Computed values

amorphous Si$_2$N$_2$O (1.7 NH$_2$/nm², 3.4 OH/nm², 3.4 NH/nm²), reaction N-H* + SiH3Cl → N-SiH3* + HCl, 1.18 nm² periodic slab model by r2SCAN+rVV10 (remark: this method missed its lab check on barriers; its edge-sharing tetrahedra may be unusually reactive; one patch of a glass that a learned potential made; the saddle may be that of another motion; the slab has a lower form) -> activation barrier (from the adsorbed state) 0.61 eV, transition-state energy (relative to the separated reactants) 0.16 eV
β-Si3N4(0001) with 6.0 NH2 and 6.0 NH per nm², reaction N-H* + N-SiH2(NHtBu)* → (N)2SiH2* + tBuNH2 (later ligand exchange; following N-H* + SiH2(NHtBu)2 → N-SiH2(NHtBu)* + tBuNH2; the grafted Si is bonded to one NH of the surface), 1.50 nm² cell by ωB97M-V//r2SCAN+rVV10 with a CCSD(T) cluster correction (remark: r2SCAN+rVV10 missed its lab check on barriers) -> activation barrier 2.10 eV, reverse barrier (from the adsorbed products) 1.81 eV
clean tungsten (110) surface, reaction C6H6 → C6H5* + H* (by C-H scission), 1.13 nm² periodic slab model by optB88-vdW//r2SCAN+rVV10 (remark: r2SCAN+rVV10 missed its lab check on barriers) -> activation barrier (from the adsorbed state) 0.87 eV, transition-state energy (relative to the separated reactants) -1.37 eV
silicon-rich hydrogenated amorphous silicon nitride (SiN:H) with 13% H (modelled as Si52N56H16), reaction Si-N + NH3 → Si-NH2 + H-N of one molecule with one Si-N bond, at one 1.71 Å bond picked as typical, with the attacked Si bonded to 1 H and 3 N, and the leaving N to 3 Si at angles of 115° and 118° to the bond by PBE0-D3(BJ) on r2SCAN+rVV10 geometries (remark: barely checked against measurements; the glass is a bond-switching model; other bonds change too; probably about 0.2 eV too low, to judge by coupled cluster on molecules; includes the molecule's move from another atom, where it may react more easily; the attacked bond doesn't fully break) -> activation barrier (from the molecule's lowest state beside the bond) 2.38 eV
Pt(111), with a quarter layer of O in fcc hollows (2×2), reaction RuCp2 → C10H9Ru* + H* (dissociative adsorption), 1.07 nm² cell by RPBE//r2SCAN+rVV10 (remark: r2SCAN+rVV10 missed its lab check on barriers; a higher saddle may lie on the way; its electronic state is in doubt; the saddle covers only a later part of the step) -> activation barrier (from the start of the path) 0.05 eV, transition-state energy (relative to the separated reactants) 0.87 eV, reverse barrier -0.03 eV, overall barrier (largest rise from any state to a later one) 0.90 eV
amorphous TiO$_2$ surface with an OH density of 4.1 nm⁻², reaction O-H* + Ru(PhEt)(Et-chd) → O-Ru(PhEt)(Et-chd·H)* (Ru(PhEt)(Et-chd) = (1-ethyl-1,4-cyclohexadiene)(ethylbenzene)ruthenium), 1.46 nm² periodic slab model by HSE06-D3(BJ)//r2SCAN+rVV10 (remark: r2SCAN+rVV10 missed its lab check on barriers; a higher saddle may lie on the way; a lower path may exist; crowded by its periodic images; one patch of a glass that a learned potential made; the saddle covers only part of the step) -> activation barrier (from the adsorbed state) 0.80 eV
O-terminated TiN(111) with 1 ML O on the sites of the next N layer and H on 1/3 of the O atoms, reaction O-H* + CoCp2 → O-Co(C5H5)* + CpH (CoCp2 = bis(cyclopentadienyl)cobalt), 0.93 nm² periodic slab model by rev-vdW-DF2//r2SCAN+rVV10 (remark: r2SCAN+rVV10 missed its lab check on barriers; from a constrained structure, not a true saddle) -> activation barrier (from the adsorbed state) 1.15 eV, transition-state energy (relative to the separated reactants) 0.24 eV
amorphous CaMgSi2O6, reaction Si-O + H2O → Si-OH + H-O of one molecule with one Si-O bond, at one 1.61 Å bond picked for a low transition state, with the attacked Si bonded to 4 O, and the leaving O to 1 Si and 3 Ca at angles of 94°, 105° and 136° to the bond by r2SCAN+rVV10 (remark: barely checked against measurements; a learned potential made the glass; other bonds change too; probably about 0.2 eV too low, to judge by coupled cluster on molecules; the search is unsure in glasses with a metal; the highest of 2 saddles; includes the molecule's move from another atom, where it may react more easily; the attacked bond doesn't fully break) -> activation barrier (from the molecule's lowest state beside the bond) 0.99 eV
Al(111) with 8.2 F per nm² on its terrace, etch step *AlF2 + *F → AlF3(g) (the Al is an adatom, and takes F from the terrace), 1.10 nm² cell by r2SCAN+rVV10 (remark: not checked against measurements; another form of the site takes a further ligand with no barrier; other bonds change too; the saddle may be that of another motion) -> activation barrier (from the start of the path) 0.20 eV, overall barrier (largest rise from any state to a later one, desorption included) 2.13 eV
(2×1) Si(100) with H on every dimer atom, one each, etch step (*Si)2SiF2 + HF(g) + HF(g) → (*Si)SiF3 + *SiH + HF(g) (HF breaking the Si-Si back bond, with a second HF as the proton's relay; once the site has reacted with 1 HF), in-plane supercell area: 1.18 nm2 by ωB97M-V//r2SCAN+rVV10 (remark: r2SCAN+rVV10 missed its lab check on barriers; other bonds change too) -> activation barrier (from the adsorbed state) 1.89 eV, transition-state energy (relative to the separated reactants) 1.24 eV, reverse barrier (from the adsorbed products) 2.79 eV
In$_{0.5}$Ga$_{0.5}$P(001) 2×2 surface under H coverage, reaction GaCH3(g) + H* → GaH(CH3)* (insertion in a surface bond) at a surface P atom, one H per dimer, 1.28 nm² cell by ωB97M-V//r2SCAN+rVV10 (remark: not checked against measurements; one random arrangement of the alloy) -> activation barrier (from the adsorbed state) 0.87 eV, transition-state energy (relative to the separated reactants) 0.32 eV, reverse barrier 1.67 eV
Si0.5Ge0.5(100)-(2×1), with one H on each dimer atom, reaction Ge-H* + AsH3 → Ge-AsH2* + H2, 1.22 nm² cell by rev-vdW-DF2//r2SCAN+rVV10 (remark: r2SCAN+rVV10 missed its lab check on barriers; one random arrangement of the alloy) -> activation barrier (from the adsorbed state) 1.66 eV, transition-state energy (relative to the separated reactants) 1.45 eV
amorphous SiO$_2$ surface with an OH density of 4.1 nm⁻², reaction C4H10O3P* + H2O → BuPO3H2 + OH* at a full inhibitor layer of butylphosphonic acid (bound by BuPO3H2 + OH* → PC4H10O3* + H2O; 3.4 per nm²), 1.45 nm² periodic slab model by rev-vdW-DF2//r2SCAN+rVV10 (remark: r2SCAN+rVV10 missed its lab check on layers' densities and losses; one patch of a glass that a learned potential made; the saddle covers only part of the step; the slab has a lower form; the top comes before the co-reactant splits) -> activation barrier (from the adsorbed state) 1.35 eV, transition-state energy (relative to the separated reactants) 0.50 eV
chlorine-covered silicon (001)-2×1 surface with a single subsurface carbon atom immediately under the reacting site, reaction SiCl2(g) + Cl* → SiCl3* (insertion in a surface bond) at a surface Si atom, 2.36 nm² simulation cell by HSE06-D3(BJ)//r2SCAN+rVV10 (remark: not checked against measurements) -> activation barrier (from the adsorbed state) 0.26 eV, transition-state energy (relative to the separated reactants) -0.15 eV, reverse barrier 1.29 eV, overall barrier (largest rise from any state to a later one) 0.26 eV
clean strained-Si (001) surface (2×1, +3.0% in-plane strain), reaction Sn (second layer) + Si (top layer) → Sn (top layer) + Si (second layer) (direct exchange between the top two layers; the two bonded atoms swap places directly, with no adatom or vacancy to help), 2.51 nm² simulation cell by rev-vdW-DF2//r2SCAN+rVV10 (remark: not checked against measurements) -> activation barrier 1.13 eV, reverse barrier 1.63 eV
GaN(0001), with three Cl for every four top Ga atoms, etch step *GaCl2 + HF(g) → *GaCl2-F + H (on 1 N) (HF splitting its H-F bond), 1.05 nm² cell by HSE06-D3(BJ)//r2SCAN+rVV10 (remark: not checked against measurements; a barrierless path may exist; a higher saddle may lie on the way; the polar slab has an unscreened field; the saddle covers only a later part of the step) -> activation barrier (from the adsorbed state) 1.49 eV, transition-state energy (relative to the separated reactants) 1.10 eV, overall barrier (largest rise from any state to a later one) 1.49 eV